Relaxed structures from a DFT study of O on P's site at the P core of the Lomer edge dislocation in GaP (F-43m)

They can include metastable forms and reference structures, such as a clean host or a free molecule. Learned potentials proposed many of the starting structures, and made any amorphous part.

The defect in the dipole's cell (Ga280OP279, charge +1), relaxed in r2SCAN:
560
Lattice="19.1433 -19.3605 -1.9294 19.1434 19.3605 1.9258 0 0 15.4207" pbc="T T T"
P 18.807 -18.624 -1.81
P 21.26 -15.882 0.01
Ga 19.662 -11.773 -0.001
Ga 23.506 -11.793 -0.009
Ga 15.914 -11.675 -0.004
Ga 12.148 -11.509 -0.001
P 25.501 -10.453 -0.006
P 21.597 -10.39 -0.003
P 10.21 -10.255 -0.001
P 14.082 -10.268 -0.003
P 17.824 -10.342 -0.002
Ga 8.293 -6.409 0
Ga 12.121 -6.417 -0.002
Ga 15.872 -6.314 -0.002
Ga 19.59 -6.225 -0.003
Ga 23.442 -6.213 -0.004
Ga 31.292 -6.154 -0.016
Ga 27.363 -6.136 -0.006
P 10.209 -5.161 -0.001
P 6.458 -5.014 0
P 13.956 -5.027 -0.002
P 17.657 -4.844 -0.002
P 21.465 -4.83 -0.003
P 25.346 -4.775 -0.004
P 33.315 -4.81 -0.036
P 29.333 -4.669 -0.009
Ga 9.004 -1.19 -0.002
Ga 11.425 -1.191 -0.001
Ga 5.337 -0.778 0
Ga 15.094 -0.793 -0.002
Ga 1.477 -0.696 -0.002
Ga 18.946 -0.716 -0.002
Ga 22.827 -0.671 -0.003
Ga 26.773 -0.576 -0.005
Ga 31.898 -0.584 -0.008
Ga 35.876 -0.643 -0.002
P 17.428 -15.949 0.07
Ga 19.316 -17.298 0.193
P 35.465 -2.144 1.839
O 19.416 -18.247 1.926
Ga 17.585 -14.493 1.926
Ga 21.45 -14.509 1.925
P 23.443 -13.176 1.925
P 19.557 -13.143 1.925
P 15.838 -12.995 1.926
Ga 10.208 -8.963 1.927
Ga 14.072 -8.973 1.926
Ga 17.824 -9 1.926
Ga 21.597 -9 1.925
Ga 25.481 -9.027 1.924
P 8.273 -7.7 1.927
P 12.145 -7.708 1.926
P 15.948 -7.629 1.926
P 19.689 -7.594 1.925
P 23.528 -7.616 1.925
P 27.412 -7.569 1.924
Ga 10.206 -3.881 1.926
Ga 6.572 -3.708 1.927
Ga 13.839 -3.719 1.926
Ga 17.464 -3.486 1.925
Ga 21.279 -3.456 1.925
Ga 33.372 -3.46 1.893
Ga 25.207 -3.379 1.925
Ga 29.301 -3.245 1.92
P 8.45 -2.424 1.926
P 11.964 -2.431 1.926
P 4.918 -2.11 1.932
P 15.497 -2.13 1.926
P 19.282 -2.067 1.926
P 23.137 -2.034 1.925
P 31.501 -1.952 1.91
P 27.134 -1.931 1.924
Ga 7.892 1.836 1.925
Ga 12.567 1.829 1.926
Ga 3.951 2.043 1.92
Ga 16.535 2.011 1.925
Ga 20.391 2.059 1.925
Ga 24.175 2.121 1.924
Ga 34.552 2.096 1.911
Ga 27.701 2.58 1.921
Ga 31.009 2.57 1.92
P 10.223 2.986 1.926
P 6.033 3.346 1.923
P 14.433 3.33 1.926
P 18.378 3.442 1.926
P 22.195 3.495 1.925
P 25.758 3.775 1.924
P 32.966 3.751 1.932
P 29.36 4.119 1.925
Ga 8.275 7.416 1.923
Ga 12.151 7.413 1.925
Ga 16.071 7.556 1.926
Ga 19.907 7.593 1.926
Ga 23.65 7.698 1.925
Ga 27.41 7.861 1.925
P 10.21 8.879 1.923
P 14.07 8.903 1.924
P 17.969 8.977 1.925
P 21.739 9.034 1.925
P 25.478 9.11 1.926
Ga 23.668 13.09 1.941
Ga 16.11 13.151 1.928
Ga 19.971 13.156 1.93
P 18.091 14.55 1.93
P 21.879 14.579 1.957
Ga 19.316 -17.298 3.657
P 17.428 -15.949 3.781
P 21.26 -15.881 3.84
P 12.128 11.783 3.849
Ga 19.662 -11.773 3.852
Ga 23.506 -11.793 3.859
Ga 15.914 -11.675 3.856
Ga 12.148 -11.509 3.853
P 25.5 -10.453 3.855
P 21.597 -10.39 3.853
P 10.21 -10.256 3.854
P 14.082 -10.268 3.855
P 17.824 -10.342 3.853
Ga 8.294 -6.41 3.854
Ga 12.121 -6.417 3.854
Ga 15.871 -6.314 3.854
Ga 19.589 -6.225 3.853
Ga 23.44 -6.214 3.853
Ga 31.285 -6.157 3.853
Ga 27.36 -6.138 3.853
P 10.208 -5.16 3.854
P 6.458 -5.015 3.854
P 13.956 -5.027 3.854
P 17.656 -4.843 3.853
P 21.464 -4.83 3.853
P 25.344 -4.776 3.853
P 33.307 -4.807 3.853
P 29.328 -4.669 3.853
Ga 9.006 -1.19 3.854
Ga 11.426 -1.192 3.854
Ga 35.248 -1.084 3.852
Ga 5.354 -0.781 3.855
Ga 15.094 -0.793 3.854
Ga 18.945 -0.716 3.853
Ga 22.825 -0.671 3.853
Ga 26.767 -0.578 3.853
Ga 31.8 -0.619 3.852
Ga 1.437 -0.451 3.854
P 7.447 0.525 3.855
P 12.995 0.513 3.854
P 3.584 0.716 3.855
P 16.898 0.665 3.853
P 20.77 0.713 3.853
P 24.652 0.785 3.853
P 33.979 0.792 3.852
P 28.214 1.296 3.852
P 30.45 1.299 3.852
Ga 10.221 4.452 3.854
Ga 6.178 4.726 3.854
Ga 14.272 4.713 3.853
Ga 18.167 4.808 3.853
Ga 21.978 4.855 3.853
Ga 25.659 5.097 3.852
Ga 33.049 5.088 3.852
Ga 29.351 5.369 3.852
P 8.265 5.976 3.854
P 12.176 5.97 3.854
P 16.158 6.161 3.853
P 20.019 6.225 3.853
P 23.722 6.371 3.853
P 27.418 6.575 3.852
P 31.289 6.565 3.852
Ga 10.198 10.316 3.852
Ga 14.07 10.33 3.852
Ga 17.963 10.364 3.854
Ga 21.735 10.372 3.853
Ga 25.484 10.407 3.853
P 16.025 11.746 3.852
P 19.867 11.78 3.853
P 23.604 11.754 3.855
Ga 18.276 15.909 3.871
Ga 22.053 15.961 3.894
P 20.214 17.417 3.912
P 18.807 -18.624 5.661
Ga 17.622 -14.562 5.745
Ga 21.42 -14.539 5.789
P 19.552 -13.152 5.773
P 23.424 -13.196 5.782
P 15.867 -13.04 5.758
Ga 10.208 -8.963 5.781
Ga 14.071 -8.974 5.783
Ga 17.824 -9.002 5.781
Ga 21.595 -9.002 5.782
Ga 25.481 -9.027 5.784
P 8.273 -7.701 5.781
P 12.145 -7.709 5.782
P 15.948 -7.631 5.782
P 19.688 -7.595 5.781
P 23.526 -7.617 5.782
P 27.411 -7.569 5.783
Ga 10.207 -3.882 5.783
Ga 6.572 -3.708 5.782
Ga 13.839 -3.719 5.783
Ga 17.464 -3.486 5.781
Ga 21.279 -3.456 5.781
Ga 33.372 -3.46 5.812
Ga 25.206 -3.379 5.781
Ga 29.301 -3.245 5.785
P 8.45 -2.425 5.782
P 11.965 -2.431 5.783
P 4.919 -2.11 5.778
P 15.497 -2.131 5.782
P 19.282 -2.067 5.781
P 23.137 -2.034 5.781
P 31.501 -1.951 5.794
P 27.134 -1.931 5.781
Ga 7.892 1.837 5.784
Ga 12.567 1.83 5.782
Ga 3.95 2.043 5.789
Ga 16.535 2.012 5.781
Ga 20.391 2.059 5.781
Ga 24.175 2.121 5.781
Ga 34.553 2.096 5.792
Ga 27.701 2.58 5.783
Ga 31.009 2.569 5.784
P 10.223 2.987 5.782
P 6.033 3.346 5.785
P 14.432 3.331 5.782
P 18.378 3.442 5.781
P 22.195 3.494 5.781
P 25.758 3.775 5.781
P 32.966 3.751 5.772
P 29.36 4.118 5.779
Ga 8.274 7.416 5.784
Ga 12.15 7.413 5.782
Ga 16.07 7.555 5.781
Ga 19.906 7.592 5.781
Ga 23.65 7.697 5.78
Ga 27.41 7.861 5.78
P 10.209 8.879 5.783
P 14.068 8.903 5.782
P 17.968 8.976 5.781
P 21.738 9.032 5.78
P 25.478 9.11 5.78
Ga 16.094 13.14 5.782
Ga 19.967 13.144 5.781
Ga 23.677 13.075 5.78
P 18.079 14.531 5.781
P 21.884 14.551 5.781
P 35.465 -2.143 5.865
P 20.214 17.417 7.649
Ga 19.178 -17.3 7.663
P 17.369 -15.881 7.698
P 21.193 -15.921 7.701
Ga 19.657 -11.782 7.706
Ga 23.497 -11.806 7.712
Ga 15.924 -11.702 7.695
Ga 12.15 -11.513 7.706
P 25.493 -10.459 7.71
P 21.592 -10.397 7.707
P 10.212 -10.258 7.707
P 14.092 -10.285 7.701
P 17.822 -10.349 7.705
Ga 8.294 -6.41 7.709
Ga 12.123 -6.421 7.712
Ga 15.872 -6.316 7.71
Ga 19.589 -6.227 7.71
Ga 23.441 -6.214 7.709
Ga 31.292 -6.154 7.721
Ga 27.363 -6.136 7.711
P 10.21 -5.163 7.71
P 6.459 -5.014 7.708
P 13.957 -5.028 7.71
P 17.656 -4.845 7.709
P 21.464 -4.831 7.709
P 25.346 -4.775 7.709
P 33.316 -4.81 7.741
P 29.333 -4.668 7.714
Ga 9.004 -1.189 7.71
Ga 11.425 -1.19 7.709
Ga 5.337 -0.778 7.709
Ga 15.094 -0.793 7.709
Ga 1.477 -0.696 7.711
Ga 18.946 -0.716 7.709
Ga 22.827 -0.67 7.709
Ga 26.773 -0.575 7.71
Ga 31.899 -0.583 7.713
Ga 35.876 -0.643 7.705
P 7.438 0.521 7.708
P 12.995 0.514 7.709
P 3.533 0.682 7.703
P 16.898 0.666 7.709
P 20.771 0.713 7.709
P 24.654 0.785 7.709
P 34.037 0.78 7.709
P 28.227 1.292 7.707
P 30.468 1.294 7.71
Ga 10.217 4.451 7.712
Ga 6.171 4.723 7.716
Ga 14.271 4.713 7.71
Ga 18.167 4.809 7.709
Ga 21.978 4.856 7.709
Ga 25.659 5.098 7.709
Ga 33.052 5.081 7.701
Ga 29.353 5.368 7.706
P 8.26 5.974 7.713
P 12.174 5.97 7.71
P 16.157 6.161 7.709
P 20.018 6.225 7.709
P 23.722 6.372 7.708
P 27.42 6.575 7.706
P 31.294 6.562 7.703
Ga 10.198 10.316 7.713
Ga 14.069 10.33 7.711
Ga 17.963 10.364 7.709
Ga 21.735 10.372 7.707
Ga 25.484 10.406 7.707
P 16.025 11.746 7.711
P 12.128 11.783 7.715
P 19.867 11.78 7.709
P 23.604 11.754 7.704
Ga 18.276 15.91 7.69
Ga 22.053 15.961 7.667
P 18.798 -18.635 9.636
Ga 21.398 -14.559 9.636
Ga 17.593 -14.52 9.636
P 23.408 -13.208 9.635
P 19.545 -13.149 9.636
P 15.844 -13.012 9.636
Ga 10.21 -8.966 9.636
Ga 14.08 -8.992 9.636
Ga 17.822 -9.009 9.636
Ga 21.594 -9.007 9.636
Ga 25.48 -9.029 9.636
P 8.275 -7.702 9.636
P 12.153 -7.72 9.636
P 15.949 -7.636 9.636
P 19.687 -7.6 9.636
P 23.525 -7.62 9.636
P 27.412 -7.57 9.637
Ga 10.212 -3.882 9.637
Ga 6.582 -3.709 9.637
Ga 13.841 -3.718 9.636
Ga 17.466 -3.486 9.636
Ga 21.282 -3.455 9.636
Ga 25.214 -3.376 9.636
Ga 33.474 -3.367 9.637
Ga 29.332 -3.229 9.636
P 8.457 -2.426 9.637
P 11.968 -2.429 9.637
P 4.926 -2.116 9.635
P 15.499 -2.13 9.636
P 19.284 -2.066 9.636
P 23.141 -2.034 9.636
P 35.567 -2.022 9.628
P 27.145 -1.929 9.636
P 31.543 -1.932 9.638
Ga 7.872 1.834 9.637
Ga 12.564 1.83 9.637
Ga 3.9 2.019 9.636
Ga 16.534 2.012 9.636
Ga 20.39 2.06 9.636
Ga 24.173 2.121 9.637
Ga 34.528 2.117 9.638
Ga 27.698 2.576 9.636
Ga 30.998 2.576 9.638
P 10.215 2.985 9.637
P 6 3.332 9.637
P 14.431 3.331 9.637
P 18.377 3.442 9.637
P 22.193 3.495 9.637
P 25.757 3.774 9.636
P 32.945 3.766 9.634
P 29.349 4.122 9.636
Ga 8.271 7.414 9.641
Ga 12.149 7.413 9.638
Ga 16.07 7.556 9.637
Ga 19.906 7.593 9.636
Ga 23.65 7.698 9.636
Ga 27.411 7.86 9.634
P 10.208 8.878 9.641
P 14.069 8.903 9.639
P 17.968 8.977 9.637
P 21.739 9.034 9.636
P 25.479 9.11 9.634
Ga 23.668 13.09 9.619
Ga 16.11 13.151 9.635
Ga 19.971 13.156 9.632
P 18.092 14.55 9.632
P 21.88 14.579 9.604
Ga 19.178 -17.3 11.608
P 17.369 -15.881 11.573
P 21.193 -15.921 11.57
Ga 19.657 -11.782 11.566
Ga 23.496 -11.806 11.559
Ga 15.924 -11.701 11.578
Ga 12.149 -11.512 11.567
P 25.493 -10.461 11.561
P 21.592 -10.397 11.564
P 10.21 -10.256 11.566
P 14.092 -10.284 11.571
P 17.822 -10.349 11.567
Ga 8.298 -6.411 11.564
Ga 12.125 -6.422 11.561
Ga 15.873 -6.316 11.562
Ga 19.59 -6.227 11.562
Ga 23.444 -6.213 11.562
Ga 27.371 -6.131 11.562
Ga 31.317 -6.126 11.563
P 10.214 -5.164 11.562
P 6.463 -5.017 11.564
P 13.958 -5.028 11.563
P 17.658 -4.845 11.563
P 21.466 -4.831 11.562
P 25.35 -4.775 11.562
P 33.349 -4.767 11.563
P 29.345 -4.66 11.562
Ga 9.005 -1.188 11.564
Ga 11.425 -1.19 11.564
Ga 5.337 -0.782 11.565
Ga 15.095 -0.793 11.564
Ga 1.482 -0.696 11.565
Ga 18.947 -0.716 11.564
Ga 22.828 -0.67 11.563
Ga 35.886 -0.661 11.562
Ga 26.775 -0.575 11.563
Ga 31.916 -0.574 11.563
P 7.436 0.519 11.565
P 12.995 0.514 11.564
P 3.531 0.675 11.565
P 16.898 0.666 11.564
P 20.771 0.713 11.563
P 24.654 0.785 11.564
P 34.048 0.78 11.562
P 28.227 1.293 11.563
P 30.468 1.294 11.563
Ga 10.213 4.45 11.565
Ga 6.157 4.714 11.565
Ga 14.27 4.713 11.565
Ga 18.166 4.809 11.564
Ga 21.977 4.857 11.564
Ga 25.658 5.098 11.563
Ga 33.043 5.089 11.562
Ga 29.346 5.372 11.564
P 8.251 5.967 11.565
P 12.172 5.968 11.565
P 16.157 6.161 11.565
P 20.018 6.226 11.564
P 23.721 6.373 11.564
P 27.414 6.58 11.564
P 31.285 6.568 11.563
Ga 10.2 10.318 11.569
Ga 14.076 10.335 11.565
Ga 17.967 10.369 11.563
Ga 21.737 10.378 11.561
Ga 25.482 10.412 11.557
P 12.133 11.784 11.575
P 16.032 11.753 11.565
P 19.871 11.787 11.56
P 23.602 11.765 11.551
Ga 18.283 15.921 11.563
Ga 22.098 15.898 11.559
P 20.277 17.318 11.561
Ga 17.622 -14.562 13.526
Ga 21.419 -14.54 13.483
P 19.552 -13.152 13.499
P 23.423 -13.197 13.489
P 15.867 -13.039 13.515
Ga 10.207 -8.962 13.493
Ga 14.071 -8.974 13.49
Ga 17.824 -9.001 13.491
Ga 21.596 -9.002 13.489
Ga 25.482 -9.027 13.486
P 8.273 -7.699 13.493
P 12.145 -7.709 13.491
P 15.948 -7.631 13.491
P 19.689 -7.595 13.49
P 23.528 -7.617 13.489
P 27.414 -7.569 13.487
Ga 10.213 -3.883 13.49
Ga 6.582 -3.709 13.492
Ga 13.841 -3.719 13.491
Ga 17.466 -3.487 13.49
Ga 21.282 -3.455 13.49
Ga 25.214 -3.376 13.49
Ga 33.474 -3.367 13.488
Ga 29.332 -3.23 13.489
P 8.458 -2.427 13.49
P 11.968 -2.43 13.492
P 4.926 -2.117 13.494
P 15.499 -2.131 13.491
P 19.284 -2.067 13.491
P 23.141 -2.034 13.49
P 35.567 -2.022 13.496
P 27.145 -1.93 13.49
P 31.542 -1.932 13.487
Ga 7.872 1.834 13.492
Ga 12.564 1.83 13.492
Ga 3.9 2.018 13.494
Ga 16.534 2.012 13.491
Ga 20.39 2.06 13.491
Ga 24.173 2.121 13.49
Ga 34.528 2.117 13.486
Ga 27.698 2.576 13.49
Ga 30.998 2.576 13.488
P 10.215 2.984 13.492
P 6 3.332 13.492
P 14.431 3.33 13.492
P 18.377 3.442 13.492
P 22.193 3.495 13.491
P 25.756 3.774 13.491
P 32.945 3.766 13.491
P 29.349 4.122 13.491
Ga 8.27 7.412 13.49
Ga 12.151 7.413 13.491
Ga 16.072 7.558 13.492
Ga 19.908 7.596 13.491
Ga 23.65 7.701 13.49
Ga 27.406 7.867 13.491
P 10.207 8.874 13.491
P 14.071 8.904 13.492
P 17.971 8.98 13.492
P 21.739 9.039 13.491
P 25.474 9.12 13.491
Ga 23.685 13.066 13.49
Ga 16.114 13.158 13.492
Ga 19.972 13.152 13.491
P 18.093 14.546 13.491
P 21.901 14.542 13.491
P 7.438 0.52 15.421
P 12.994 0.513 15.419
P 3.533 0.681 15.427
P 16.898 0.665 15.418
P 20.771 0.713 15.418
P 24.654 0.785 15.418
P 34.037 0.78 15.415
P 28.227 1.292 15.418
P 30.468 1.294 15.416
Ga 10.218 4.451 15.417
Ga 6.17 4.722 15.413
Ga 14.272 4.713 15.419
Ga 18.167 4.809 15.419
Ga 21.978 4.857 15.418
Ga 25.659 5.099 15.417
Ga 33.052 5.081 15.424
Ga 29.352 5.37 15.418
P 8.259 5.972 15.417
P 12.175 5.969 15.419
P 16.158 6.161 15.419
P 20.019 6.226 15.418
P 23.722 6.374 15.417
P 27.418 6.578 15.418
P 31.293 6.563 15.421
Ga 10.201 10.317 15.414
Ga 14.076 10.334 15.419
Ga 17.967 10.369 15.42
Ga 21.737 10.377 15.42
Ga 25.48 10.413 15.424
P 12.133 11.784 15.409
P 16.032 11.753 15.418
P 19.87 11.787 15.422
P 23.601 11.766 15.43
Ga 18.283 15.921 15.419
Ga 22.098 15.898 15.423
P 20.277 17.317 15.421
